Simulation summary

compound; space group; system; method; result
(0001) Ni surface; No. 166; 12.0 Å film; GGA-PBEsol; "density of states within about 0.2 eV of the Fermi energy 1.829 states/eV per atom; spin polarization around the Fermi energy -81.57 %; largest single-site spin moment (m_max) 0.705 μ_B"
Au₃Rh₂Zn₄; No. 164; -; r2SCAN+SOC; density of states within about 0.2 eV of the Fermi energy 0.250 states/eV per atom